First-principles data

- KTP-type TlTiO(AsO$_4$): r2SCAN+U density 5.68 g/cm³, energy above competing phases -43 meV/atom